| compound | symmetry | functional | electron density of states mass [m_e] | effective density of conduction states at 300 K [per cm³] | distance to the next conduction band [eV] | hole mass [m_e] | hole density of states mass [m_e] | effective density of valence states at 300 K [per cm³] |
|---|---|---|---|---|---|---|---|---|
| KIn2GaBr4 | P2/m, monoclinic | r2SCAN+rVV10 | 0.40 | 6.4e+18 | 0.31 | 0.33 | 0.48 | 8.3e+18 |